First-principles data

According to BLYP, LaIrPtSi2 in No. 129 (remark: doubtful: it includes the strain energy of another functional's geometry) has a formation energy per atom of -0.97 eV atom⁻¹.

At the DFT (LDA) level, CaClI in No. 12 (remark: doubtful: it includes the strain energy of another functional's geometry) shows a formation energy per atom of -2.28 eV atom⁻¹.

According to DFT-r2SCAN, BaPbCo2O6 in No. 187 (FM state) has a formation energy per atom of -1.60 eV atom⁻¹.

According to DFT-r2SCAN, VCrP in P-62m has a formation energy per atom of -0.64 eV atom⁻¹.

According to DFT-HSE06, Rh2CoRuAl4 in No. 166 has a formation energy per atom of -1.05 eV atom⁻¹.

At the PET-OMat-S (machine-learned potential) level, NaRuFeP2 in C2 shows a formation energy per atom of -0.56 eV atom⁻¹.

According to TM, Mo4Ru5Al in No. 123 (remark: doubtful: it includes the strain energy of another functional's geometry) has a formation energy per atom of -0.07 eV atom⁻¹.

According to DFT-r2SCAN, SrPt4As6 in No. 15 has a formation energy per atom of -0.78 eV atom⁻¹.

At the PET-OMat-S (machine-learned potential) level, SnHg2STe2 in No. 164 shows a formation energy per atom of -0.08 eV atom⁻¹.

According to DFT-PBEsol, NbVO5 in No. 9 has a formation energy per atom of -2.54 eV atom⁻¹.

At the DFT-HSE06 level, Hf6Sb2As in P-62m shows a formation energy per atom of -0.66 eV atom⁻¹.

At the PET-OMat-S (machine-learned potential) level, K2LaReN4 in No. 82 (remark: doubtful: it relaxed to a cell whose proportions differ from the given one's by over 8%) shows a formation energy per atom of -0.67 eV atom⁻¹.

According to DFT-PBEsol, Mo2Co5Rh in Amm2 has a formation energy per atom of -0.11 eV atom⁻¹.

At the PET-OMat-S (machine-learned potential) level, HoFe3Zn2 in No. 191 shows a formation energy per atom of -0.07 eV atom⁻¹.

At the rMS-RPBEl level, LaNi2S4 in I41/a (remark: doubtful: it includes the strain energy of another functional's geometry) shows a formation energy per atom of -0.82 eV atom⁻¹.

At the DFT-PBEsol level, PbHg3SSe3 in No. 156 shows a formation energy per atom of -0.19 eV atom⁻¹.

According to DFT-r2SCAN, Na2HF in No. 123 has a formation energy per atom of -1.63 eV atom⁻¹.

According to AM05, Fe5Si in No. 123 (remark: doubtful: it includes the strain energy of another functional's geometry) has a formation energy per atom of -0.17 eV atom⁻¹.

According to WC, Ba3SiSe in No. 74 (remark: doubtful: it includes the strain energy of another functional's geometry) has a formation energy per atom of -0.87 eV atom⁻¹.

At the HSE06+D3(BJ) level, TaPt3S3Se5 in P3m1 shows a formation energy per atom of -0.57 eV atom⁻¹.

At the DFT-r2SCAN level, Ba2IrAu in No. 160 (remark: doubtful) shows a formation energy per atom of -0.37 eV atom⁻¹.

At the PET-MAD-S 1.6 (machine-learned potential) level, Bi6Se5 in No. 12 shows a formation energy per atom of -0.17 eV atom⁻¹.

According to PET-OMat-S (machine-learned potential), Ba2MgAs2 in No. 36 has a formation energy per atom of -1.03 eV atom⁻¹.

According to r2SCAN+rVV10, Ge4Sb2S7 in No. 166 has a formation energy per atom of -0.26 eV atom⁻¹.

According to SOGGA, Hf3Sc2In3 in No. 71 (remark: doubtful: it includes the strain energy of another functional's geometry) has a formation energy per atom of -0.25 eV atom⁻¹.

According to optPBE-vdW, Zr6PtSe2 in No. 189 has a formation energy per atom of -0.83 eV atom⁻¹.

According to WC, TaCr5 in No. 65 (remark: doubtful: it includes the strain energy of another functional's geometry) has a formation energy per atom of 0.07 eV atom⁻¹.

According to DFT-HSE06, Hf6CuGa2 in No. 189 (remark: doubtful: it includes the strain energy of another functional's geometry) has a formation energy per atom of -0.30 eV atom⁻¹.

According to DFT-r2SCAN, MnNi5Ag6 in No. 71 has a formation energy per atom of 0.26 eV atom⁻¹.

According to DFT-PBEsol, Sc4ZrTaCo6 in No. 139 has a formation energy per atom of -0.33 eV atom⁻¹.

At the optB88-vdW level, AgRh2CoAl4 in No. 166 (remark: doubtful: it includes the strain energy of another functional's geometry) shows a formation energy per atom of -0.61 eV atom⁻¹.

According to DFT-PBEsol, Co4RuSi5 in P4/m has a formation energy per atom of -0.54 eV atom⁻¹.